Simulation summary

oxidative attack of H2O2 together with NH3 on the Si–Si bond of the silicon model cluster SiH(SiH3)F-SiH3 in water, 3 extra explicit H2O, preassociated etchant at 1 mol/L, multistep oxidation | ωB97M-V/SMD//B3LYP-D4 (remark: this method missed its lab check) | electronic energy of the reactant complex relative to the separated reactants: -34.6 kJ/mol | electronic energy of the intermediate relative to the separated reactants (adduct): -66.6 kJ/mol | electronic energy of the second transition state relative to the separated reactants (Si-O forms, Si-Si breaks, O-O breaks and 2 H transfers): -23.5 kJ/mol | electronic energy of the product complex relative to the separated reactants: -597.5 kJ/mol
a-HfSiO4, reaction Si-O + H2S → Si-SH + H-O of one molecule with one Si-O bond, one selected 1.61 Å bond with a low TS and a low product, the attacked Si bonded to 4 O, the leaving O bonded to 1 Si and 1 Hf at 137° to the bond | r2SCAN+rVV10 (remark: a learned potential made the glass; other bonds change too; the highest of 2 saddles; the attacked bond doesn't fully break; a higher saddle may lie on the way) | zero-point correction to the transition-state energy (relative to the free gas and the empty glass): 0.01 eV
a-InZnO (In:Zn = 5:1), O atom (bonded to 3 In; 1.62 Å from the defect) at interstitial H (charge -1; as a hydroxyl; nearest metals Zn at 2.5 Å, In at 2.7 Å, In at 2.9 Å, In at 2.9 Å and In at 3.1 Å) | DFT (r2SCAN) (remark: such values missed their lab check; a learned potential made the glass; it may ionize in a larger cell; metals trap two of the electrons, and in HSE06 such forms are almost never as stable as charge +1; includes a lasting rearrangement of the glass) | quadrupole coupling C_Q of ¹⁷O: 2.14 MHz | field-gradient asymmetry η: 0.45
MFM capacitor at V = 0 (film: Pca21 Hf0.5Zr0.5O2 (001), both electrodes: RuO2 (100) with O termination), 8 cation planes thick, ordered alloy, rutile RuO2 strained to fit the film, abrupt single-domain model, polarization counted from cubic fluorite, with 1 O removed for each outermost cation at its top interface, polarized toward the top interface | PBEsol with a finer k-mesh on r2SCAN+rVV10 geometries (remark: not checked against measurements; an electrode reconstructed; an energy is sensitive to spin; the reference film became distorted at an interface; includes any change in the interface's reconstruction) | energy change from the stoichiometric interface (relative to O2 at 0 K, uncorrected): 2.95 eV per O removed
a-InGaO (In:Ga = 3:1), O atom (bonded to 3 In; to 3 In and 1 Ga without the defect; 1.70 Å from the defect) at an O vacancy (charge +2; the missing O was bonded to 4 In; nearest metals In at 2.1 Å, In at 2.2 Å, In at 2.4 Å, In at 2.6 Å and In at 3.5 Å) | HSE06 on r2SCAN geometries (remark: such values missed their lab check; a learned potential made the glass; the structure isn't a minimum in HSE06) | quadrupole coupling C_Q of ¹⁷O: 5.27 MHz
cubic vanadium nitride (VN) (Fm-3m, No. 225), tensile axis ∥ [111], all other σij = 0 | DFT (r2SCAN) (remark: in r2SCAN the structure is unstable, or nearly so, even before it's strained) | distance between the V-N neighbours that the load stretches most (at 0% tensile strain): 2.050 Å | distance between the V-N neighbours that the load stretches most (at 1% tensile strain): 2.052 Å | distance between the V-N neighbours that the load stretches most (at 2.5% tensile strain): 2.057 Å | distance between the V-N neighbours that the load stretches most (at 5% tensile strain): 2.064 Å | distance between the V-N neighbours that the load stretches most (at 7.5% tensile strain): 2.071 Å | distance between the V-N neighbours that the load stretches most (at 10% tensile strain): 2.079 Å
reaction AlH(iPr-amd)* → AlH* + iPr-amd* on Al-terminated NiAl(100), iPr-amd: N,N'-diisopropylacetamidinate | harmonic transition-state theory on RPBE//rev-vdW-DF2 (remark: the barrier may be too low, as DFT didn't follow the whole path) | log10 of the forward rate constant in s⁻¹ (200 °C): 8.9 | log10 of the forward rate constant in s⁻¹ (300 °C): 9.9 | log10 of the forward rate constant in s⁻¹ (400 °C): 10.5 | log10 of the backward rate constant in s⁻¹ (300 °C, per site at unit coverages): 0.2
a-GaZnO (Ga:Zn = 1:1), H atom (neighbours Ga at 1.63 Å (which has 3 O), Zn at 1.90 Å (3 O); nearest O at 2.84 and 2.92 Å) at an O vacancy holding one H (charge +1; as H on metal; the missing O was bonded to 1 Ga and 2 Zn; nearest metals Ga at 1.7 Å, Zn at 2.0 Å, Zn at 2.2 Å, Zn at 2.9 Å and Zn at 3.8 Å) | DFT (r2SCAN) (remark: such values missed their lab check, which had only other elements; a learned potential made the glass) | quadrupole coupling C_Q of ²H: 0.066 MHz | field-gradient asymmetry η: 0.31
amorphous Ta2O5 with a surface OH density of 4.7 nm⁻², Al atom (in C4H10AlO; bonded to O and C, and to 2 O of the surface) of the adsorbed product of the step O-H* + AlMe2(OiPr) → O-AlMe(OiPr)* + CH4, surface concentration Γ = 0.79 nm⁻² | PBEsol ΔSCF on r2SCAN+rVV10 geometries (remark: its lab check passed, but had no case like this; one small patch, and a learned potential made the glass; the surface is metastable, as it has a lower form; its calibration, in a metal, may not carry over; the product may have lower forms) | core-level Al 2p3/2 binding energy (from the vacuum level of the adsorbate-free surface, calibrated to one measured line): 78.05 eV
amorphous In-Ga-Zn-O (In:Ga:Zn = 2:1:3), O atom (bonded to 1 In, 1 Ga and 2 Zn at 1.94 to 2.27 Å), pristine, quenched model 6 | LAK on r2SCAN geometries (remark: such values missed their lab check; a learned potential made the glass; the sign means little, as η is near 1) | quadrupole coupling C_Q of ¹⁷O: 1.92 MHz
RuCl2(CO)3 on Al-terminated RuAl(100) with 13.0 H atoms per nm² preadsorbed, in-plane cell area 1.07 nm² | rev-vdW-DF2 (remark: this method missed its lab check on clean surfaces; the layer rearranges into a higher form than its reference, and a lower one may exist; it may split as it lands) | adsorption energy (negative if bound): -4.79 eV
initially bare MgO(100), with O replaced by 2 F at 5.7 per nm², recoil ejection of Mg from the surface, 0 K, 1.41 nm² cell, Mg kicked outward along the normal, 1 Mg-O and 4 Mg-F bonds to the surface, 0.16 Å below the topmost atom | PBEsol on r2SCAN geometries (remark: not checked against measurements) | frozen-atom removal energy (to take neutral Mg far away with every atom frozen): 11.26 eV
a-GaZnO (Ga:Zn = 5:1), Ga atom (neighbours O at 1.92, 1.96, 1.99 and 2.06 Å; H at 1.60 Å; nearest metal Ga at 2.87 Å; 1.6 Å from the defect) at interstitial H (charge -1; as H on metal; nearest metals Ga at 1.6 Å, Zn at 2.0 Å, Ga at 3.1 Å, Zn at 3.1 Å and Zn at 3.2 Å) | HSE06 ΔSCF on r2SCAN geometries (remark: not checked against measurements; a learned potential made the glass; usually not the lowest form at this charge; includes a lasting rearrangement of the glass; without the cell's charged background, about 0.2 eV higher per unit of positive charge) | core-level Ga 2p binding-energy shift (relative to its element's mean in the defect-free film): -0.33 eV
hydroxylated anatase TiO2(001) with 4.7 terminal OH/nm², reaction O-H* + TiCp(NMe2)3 → O-Ti(NMe2)3* + CpH (first ligand exchange), A = 1.28 nm² per surface cell | RPBE//r2SCAN+rVV10 (remark: r2SCAN+rVV10 missed its lab check on barriers; a barrierless path may exist; a lower path may exist) | transition-state energy (relative to the separated reactants): 1.83 eV
the reaction RhF6* → RhF5* + F* on Rh(111) precovered with 7.9 CO per nm², 1.01 nm² cell | harmonic transition-state theory on RPBE//rev-vdW-DF2 (remark: any barrier to entering the layer is left out; may be too fast, as any rise to the separated fragments isn't counted) | log10 of the reaction probability per collision from the gas (300 °C, if the layer doesn't block it): 0.0
amorphous InGaZnO4 with 6.9 OH per nm², band of the Si-O stretch of O bonded to Ga and Si (mixed with the Ga-O stretch of O bonded to Ga and Si; one mode per cell) at the reacting site before the step O-H* + O-SiH3* → (O)2SiH2* + H2 (earlier: SiH3(NiPr2) binds at O-H and loses NiPr2 as HNiPr2), 1.2 nm² cell | r2SCAN+rVV10 (remark: not checked against measurements; one small patch, and a learned potential made the glass) | infrared intensity (per cell, field normal to the surface): 29 km/mol
Sc at the bcc Mo Σ11 (332)[1-10] symmetric tilt boundary, one solute per 0.93 nm² of boundary area | DFT (r2SCAN) (remark: only its sign was checked against measurements) | Rice-Wang change in the work of separation per solute atom (negative if embrittling) (solute left where the cleavage finds it): -0.38 eV | change in the work of separation per area (solute left where the cleavage finds it): -0.07 J/m²
Ge(110) with one H on each top Ge atom, etch step (*Ge)(*GeH)GeI2 + I2(g) → (*Ge)GeI3 + *GeHI (I2 breaking the Ge-Ge chain bond; once the site has reacted with 1 HI), surface area of 1.36 nm² per cell | rev-vdW-DF2//r2SCAN+rVV10 (remark: not checked against measurements; other bonds change too) | reaction energy (from the separated reactants to the product): -1.54 eV
SiCl4 on the Si-terminated RhSi(011) surface (MnP type, axes b < a < c) with a precoverage of 20.2 Rh per nm², in-plane cell area 1.58 nm² | r2SCAN+rVV10//rev-vdW-DF2 (remark: the same calculation in rev-vdW-DF2 missed its lab check on clean surfaces; it binds differently on the clean surface) | change in adsorption energy from the clean surface (positive if weaker): -0.58 eV
monoclinic zirconia (P21/c, No. 14), carbon-for-oxygen substitution next to an yttrium-for-zirconium substitution (C_O–Y_Zr), charge +2, spin 1/2, on the O site with 3 Zr at a mean 2.09 Å, about C1 symmetry, nucleus: Zr with 6 O at 2.07 to 2.24 Å and 1 C at 2.31 Å, 2.31 Å from the atom with the most spin | PBEsol on HSE06 geometries (remark: the isotropic part lacks core polarization) | axial ⁹¹Zr hyperfine coupling b (A∥ = a + 2b): -11.8 MHz
2H-MoS2:C (P63/mmc, [C] = 7.7×10²⁰ cm⁻³, 2.08% of S sites), bulk layered material, ordered neutral dopants, lattice constants fixed at pristine r2SCAN+rVV10 values, SOC neglected | TASK on r2SCAN+rVV10 geometries (remark: not checked against measurements; one dopant per cell can't show mixed charge states) | number of free carriers per dopant in the host's bands: 0.00
trigonal divanadium nitride (V2N) (P-31m, No. 162), manganese diffusing by the vacancy mechanism, replacing vanadium, with a vanadium-site vacancy as its partner | PBEsol on r2SCAN geometries (remark: the same calculation in r2SCAN missed its lab check) | activation energy of diffusion at a fixed vacancy concentration: 2.08 eV
Mg atom inserted into amorphous Ir45Ta55, largest interstitial voids as initial sites, relaxed, arithmetic mean over sites | DFT (r2SCAN) (remark: not checked against measurements; a learned potential made the glass) | solution energy (against bulk Mg): 0.91 eV | solution energy at the easiest hop's saddle (against bulk Mg): 2.54 eV
a shorted capacitor of wurtzite GaN (0001) between NbO2-ended SrNbO3(001) electrodes, 8 cation planes thick, cubic perovskite SrNbO3 strained to fit the film, single domain | RPBE on r2SCAN+rVV10 geometries (remark: not checked against measurements; an interface reacted; sensitive to the k-mesh) | out-of-plane electric field in the film (negative if it opposes the polarization): 1.0 MV/cm
amorphous Ga2O3, O atom (neighbours Ga at 1.81 Å (which has 4 O), Ga at 1.84 Å (4 O), Ga at 1.95 Å (4 O)), defect-free, quenched sample 7, 1 eV broadening, energy scale calibrated to ZnO's measured peak | r2SCAN with half a core hole (remark: such values missed their lab check; a learned potential made the glass) | onset of the O K-edge absorption (where the cross-section reaches 0.25 Mb): 533.29 eV | centroid of the O K-edge absorption (over 528 to 548 eV): 539.51 eV | peak energy of the O K-edge absorption (1st of 2 peaks): 536.0 eV | peak energy of the O K-edge absorption (2nd of 2 peaks): 539.8 eV
a single Ti adatom at an A step (with a square microfacet) of Re(0001) | transition-state theory on r2SCAN+rVV10 (remark: this method missed its lab check on barriers) | rate per path of descending the step by a hop (25 °C): 5.3 s⁻¹ | rate per path of descending the step by a hop (100 °C): 1200 s⁻¹ | rate per path of descending the step by a hop (250 °C): 600000 s⁻¹ | rate per path of descending the step by a hop (400 °C): 1.9e+07 s⁻¹
Zn at the coincidence interface of Mo(110) with TiN(001), one solute atom per 0.84 nm², matched at 12:10 surface cells, rotated by 26.2°, TiN strained by -1.9% and -4.1% | DFT (PBEsol) (remark: not checked against measurements; an idealized interface, with no sites tried inside the TiN) | segregation energy from a substitutional site in bulk Mo (negative if bound) (most stable site): -0.71 eV
Cl out-diffusion at the Al-terminated θ-CuAl2(001) surface, 1.4 × 10¹⁴ Cl atoms/cm², migration from the most favorable site 2.15–5 Å deep to the most favorable one no deeper than 2.15 Å | rev-vdW-DF2 + harmonic transition-state theory (remark: not checked against measurements; metastable, as a structure with a displaced host atom lies lower) | log10 of the rate constant in s⁻¹ (200 °C): 5.9 | log10 of the rate constant in s⁻¹ (300 °C): 7.1 | log10 of the rate constant in s⁻¹ (400 °C): 7.9
F diffusing inward at the Si-terminated hexagonal MoSi2(10-11) surface, 4 F adatoms per cell (5.6 per nm²), the least tightly bound one going from its lowest-energy adsorbed state to its lowest-energy absorbed state up to 2.15 Å deep, the rest staying on the surface | BEEF-vdW + harmonic transition-state theory on rescaled rev-vdW-DF2 geometries and vibrations (remark: not checked against measurements; rough, as the saddle is mainly a motion of other atoms; the saddle leads to a state with another adatom moved) | log10 of the rate constant in s⁻¹ (200 °C): -42.5 | log10 of the rate constant in s⁻¹ (300 °C): -32.9 | log10 of the rate constant in s⁻¹ (400 °C): -26.2
wurtzite ZnO with Cd on 8.33% of the cation sites, (0001) film at +3% biaxial strain, one quasi-random Zn44Cd4O48 cell, single domain | DFT (PBEsol) (remark: not checked against measurements; the gap is narrow, which makes responses unsure) | elastic constant C11: 186 GPa | elastic constant C12: 105 GPa | elastic constant C13: 97 GPa | elastic constant C33: 149 GPa | elastic constant C44: 39 GPa
the gas-phase dissociative ionization e⁻ + LaCl2(NHtBu) → LaCl2⁺ + NHtBu + 2 e⁻ | PBE0-D3(BJ)//ωB97X-D3(BJ) (remark: not checked against measurements) | thermochemical threshold energy at 0 K: 9.81 eV
OH-terminated α-cristobalite SiO2(101) (4.9 single silanols/nm²), etch step (*O)2SiF2 + HF(g) + NH3(g) → (*O)SiF3 + *OH + NH3(g) (HF breaking the Si-O back bond, with NH3 as the proton's relay; once the site has reacted with 1 HF), surface area of 1.63 nm² per cell | ωB97M-V//r2SCAN+rVV10 with a CCSD(T) cluster correction (remark: not checked against measurements; a proton is already shared or passed in the adsorbed state) | co-adsorption energy of both molecules before reaction (negative if bound): -1.33 eV